Calculated properties

SevenNet-0 (machine-learned potential) gives a neutral zirconium antisite on the scandium site in Sc₂ZrGa₉ intermetallic (space group P4/mmm) (24-atom cell, from the pure elements) an energy of formation of 0.0 eV. r2SCAN gives a neutral vacant oxygen site (next to 2 B) in Ba₂PbB₆O₁₂ (space group R3̄) (42-atom cell, from the pure elements) an energy of formation of 5.7 eV. r2SCAN+rVV10 gives a neutral Sc interstitial in Sc8FeCu2 (space group C2/m) (33-atom cell, from the pure elements) an energy of formation of 2.5 eV. mBEEF predicts that a neutral vacant silicon site (site 1 of 7) in Sn₂Ge₃Si₇ (space group Pm) (24-atom cell, from the pure elements) (remark: doubtful: it includes the strain energy of another functional's geometry) has an energy of formation of 2.6 eV. optB88-vdW gives a neutral vacant sulfur site (site 2 of 4) in tantalum niobium molybdenum sulfide (TaNb₂MoS₈) (space group Pmm2) (24-atom cell, from the pure elements) (remark: doubtful: it includes the strain energy of another functional's geometry) an energy of formation of 2.7 eV. N12 predicts that a neutral Ni vacancy in La2CoNiN (space group P4/mmm) (30-atom cell, from the pure elements) has an energy of formation of 0.4 eV. r2SCAN-L gives a neutral Si vacancy (site 1 of 2) in SrCaIr2Si2 (space group P4mm) (24-atom cell, from the pure elements) (remark: doubtful: it includes the strain energy of another functional's geometry) an energy of formation of 2.8 eV. r2SCAN gives a neutral vacant zinc site in Pd₂NiZn intermetallic (space group Fm3̄m) (32-atom cell, from the pure elements) (remark: doubtful: the run may have ended in a false, metastable or unconverged electronic or spin state) an energy of formation of 2.1 eV. r2SCAN gives a neutral vacant tellurium site (site 2 of 2) in zirconium telluride (Zr₂Te) (space group C2/m) (36-atom cell, Zr-rich) an energy of formation of 1.5 eV. LDA predicts that a neutral mercury antisite on the cadmium site (site 4 of 4) in magnesium cadmium mercury sulfide (MgCd₄Hg₃S₈) (space group P3m1) (48-atom cell, from the pure elements) (remark: doubtful: it includes the strain energy of another functional's geometry) has an energy of formation of 0.9 eV. r2SCAN gives a neutral phosphorus antisite on the arsenic site in Sr₂Au₂PAs (space group P6̄m2) (24-atom cell, from the pure elements) an energy of formation of 0.0 eV. HSE06 predicts that a neutral silicon antisite on the copper site in scandium copper silicide (ScCu₂Si) (space group Cmcm) (32-atom cell, from the pure elements) (remark: doubtful: it includes the strain energy of another functional's geometry) has an energy of formation of -0.3 eV. r2SCAN gives a neutral vacant nitrogen site (next to 3 In and 1 Sc) in scandium indium aluminum nitride (ScIn₄AlN₆) (space group C2) (36-atom cell, from the pure elements) an energy of formation of 2.2 eV. HSE06 predicts that a neutral vacant nitrogen site in magnesium indium nitride (Mg₄In₂N) (space group I4₁/amd) (28-atom cell, from the pure elements) (remark: doubtful: it includes the strain energy of another functional's geometry) has an energy of formation of 2.0 eV. SevenNet-0 (machine-learned potential) gives a neutral tin antisite on the zinc site in zinc gallium tin nitride (ZnGa₂SnN₄) (space group I4̄) (40-atom cell, from the pure elements) an energy of formation of 1.0 eV. WC gives a neutral vacant oxygen site (site 2 of 2) in ZnC₄H₄O₄ (space group C2) (52-atom cell, from the pure elements) (remark: doubtful: it includes the strain energy of another functional's geometry) an energy of formation of 4.4 eV. PBEsol gives a neutral zirconium antisite on the palladium site in Zr₂Nb₂Pd intermetallic (space group I4/mmm) (25-atom cell, from the pure elements) an energy of formation of 2.3 eV. r2SCAN predicts that a neutral vacant zinc site in WFe₄Zn intermetallic (space group F4̄3m) (24-atom cell, from the pure elements) has an energy of formation of 2.6 eV. r2SCAN gives a neutral vacant oxygen site (site 3 of 4) in LaPO₄ (space group P2₁/c) (24-atom cell, from the pure elements) an energy of formation of 5.0 eV. MACE-MPA-0 (machine-learned potential) gives a neutral Mn-on-Ni antisite (site 3 of 3) in Mn2Fe3Ni5 (space group P2/m) (30-atom cell, from the pure elements) an energy of formation of 0.4 eV. PBEsol predicts that a neutral As-on-P antisite (site 1 of 6) in In7GaP6As2 (space group Pm) (32-atom cell, from the pure elements) has an energy of formation of 0.1 eV. mBEEF predicts that a neutral aluminum antisite on the gallium site (site 2 of 3) in yttrium gallium aluminum nitride (YGa₆AlN₈) (space group P4̄2m) (32-atom cell, from the pure elements) (remark: doubtful: it includes the strain energy of another functional's geometry) has an energy of formation of -1.9 eV. r2SCAN+SOC gives neutral carbon at an interstitial site in Pd₄Cu₃Ga intermetallic (space group I4/mmm) (32-atom cell, from the pure elements) (remark: doubtful: it includes the strain energy of another functional's geometry) an energy of formation of 3.2 eV. PBEsol predicts that a neutral nickel antisite on the tantalum site in TaNi₅ intermetallic (space group F4̄3m) (24-atom cell, Ni-rich) has an energy of formation of 1.8 eV.